Calculated properties

[r²SCAN with HSE06 band edges] monoclinic ordered Sc0.125Al0.875N in Cm, Cl interstitial, atomically ordered alloy (remark: a lower state may be missing; not converged with the cell's size; the host's gap may be too narrow; the guest may have taken a host atom's site): double donor level (+2/+1) above E_v = 1.08 eV, double donor level (+2/+1) below E_c = 4.26 eV
[HSE06 on r²SCAN geometries] amorphous gallium zinc oxide with an atomic Ga:Zn ratio of 5:1, Zn atom (bonded to 4 O; 3.08 Å from the defect) at an O vacancy with one H 4.0 Å away (charge +1; as H on metal; the missing O was bonded to 3 Ga; the metals nearest to the vacant site are Ga at 1.7 Å, Ga at 2.1 Å, Ga at 2.4 Å, Ga at 3.0 Å and Ga at 3.4 Å) (remark: such values missed their lab check; a learned potential made the glass; includes a lasting rearrangement of the glass): ⁶⁷Zn quadrupole coupling constant (C_Q) = -13.6 MHz
[RPBE//r²SCAN+rVV10] NH2/NH-terminated β-Si3N4(0001) (6.0 NH2/nm², 6.0 NH/nm²), etch step (*N)2(*NH)Si(OH) + H2O(g) + NH3(g) → (*N)2Si(OH)2···*NH2 + NH3(g) (H2O adding across the Si-N back bond (to *NH), with NH3 as the proton's relay), cell area 1.50 nm² (remark: not checked against measurements): co-adsorption energy of the two reactant molecules (negative if bound) = -0.36 eV, energy of reaction for infinitely separated reactants and products = 1.80 eV, energy of reaction for the most favourable site examined, with reactants and products at infinite separation = 1.73 eV, energy of the adsorbed products relative to the separated reactants = 1.77 eV
[GGA-PBEsol] single Cu adatom on Rh(111) covered by one pseudomorphic Co layer (remark: the added element's arrangement is assumed): energy change on exchange with a surface atom = 0.226 eV
[LAK on r²SCAN geometries] amorphous gallium zinc oxide with an atomic Ga:Zn ratio of 1:5, O atom (bonded to 1 Ga and 3 Zn; 3.49 Å from the defect) at interstitial H (charge -1; as a hydroxyl; nearest metals Zn at 2.5 Å, Zn at 2.5 Å, Zn at 2.8 Å, Zn at 2.9 Å and Ga at 3.0 Å) (remark: such values missed their lab check; a learned potential made the glass; metals trap two of the electrons, and in HSE06 such forms are almost never as stable as charge +1; includes a lasting rearrangement of the glass; the sign means little, as η is near 1): ¹⁷O NMR quadrupolar coupling parameter C_Q = 1.66 MHz
[HSE06 on r²SCAN geometries] amorphous indium zinc oxide with an atomic In:Zn ratio of 2:1, In atom (bonded to 6 O; 3.66 Å from the defect) at interstitial H (charge -1; as H on metal; nearest metals Zn at 1.6 Å, Zn at 2.2 Å, Zn at 2.7 Å, In at 2.8 Å and Zn at 3.0 Å) (remark: such values missed their lab check, which had only other elements; a learned potential made the glass; usually not the lowest form at this charge; includes a lasting rearrangement of the glass): C_Q(¹¹⁵In) = 169 MHz
[GGA-PBEsol] interstitial Cu at the Σ5 (310)[001] symmetric tilt grain boundary in rock-salt TiN, one solute atom per 0.57 nm² (remark: not checked against measurements): ground-state-site segregation energy from an interstitial site in bulk TiN (negative if energetically favourable) = -5.84 eV
[LAK on r²SCAN geometries] amorphous In-Ga-Zn oxide (In:Ga:Zn = 4:1:1), In atom (bonded to 6 O at 2.14 to 2.25 Å), defect-free, quenched sample 5 (remark: such values missed their lab check, which had only other elements; a learned potential made the glass): C_Q(¹¹⁵In) = 150 MHz
[PBEsol on rescaled r²SCAN geometries] Ru in P63/mmc, Si-F pair (Si on Ru's site and F off-centre on a vacant Ru site), 96-site supercell (remark: the same calculation in r2SCAN missed its lab check on indium's pairs in Cu and Ag; may include binding to the vacancy beside F; the interaction reaches far, so further shells and periodic images may matter): binding energy of the lowest-energy configuration found (positive = attractive) = 0.454 eV
[HSE06 ΔSCF on r²SCAN+rVV10 geometries] Si(111) with a full monolayer of H, one bound to each top Si atom, F atom (in C2H2F3O2; bonded to C; one of 3 alike) of reacted CF3COOH (turned into C2H2F3O2 (with H from the slab, on Si)), θ = 0.87 nm⁻² (remark: not checked against measurements; other products may be lower): E_B(F 1s) − E_B(F 1s, F bonded to C in CF3COOH gas) = -1.80 eV
[PBE0-D3(BJ) on r²SCAN+rVV10 geometries] amorphous H12Si108 (a-Si:H, 10 at.% H), reaction Si-Si + HBr → Si-Br + H-Si of one molecule with one Si-Si bond, one Si–Si bond (2.43 Å) chosen for a low-lying TS, with 4 Si around the attacked atom and 4 Si around the leaving atom, whose other bonds lie at 94°, 104° and 126° to it (remark: the same calculation in r2SCAN+rVV10 missed its lab check on reaction energies; a learned potential made the glass; other bonds change too; some cells of the glass have a lower form): ΔE_r with respect to the isolated gas molecule and the empty glass host (exothermic if < 0) = -0.58 eV
[ωB97M-V/SMD//B3LYP-D4] second intermediate in the aqueous cleavage of the Zr-O bond of ZrF3-OSi(OH)3 (a cluster model of a silicate of Zr) by HF with H3O⁺, 3 further explicit waters, etchant at 1 mol/L, its parts already together, a path on which the metal first binds the new group; at this point: with the bond whole and a new group other than water on the metal: WBI(Zr–O_leaving) = 0.77, q_IAO(central Zr) = 1.87 e, net atomic charge of the leaving O from IAO population analysis = -0.94 e